Calculated properties

Q: What does hybrid DFT (HSE06) give for Al9O12(NO2)F2 (P-1)?
A: The computed E_g is 4.82 eV.

Task: estimate the DFT (r2SCAN) result for Ba3 Ir2 O9 (01-12) (#167).
Answer: surface energy γ 0.51 J m-2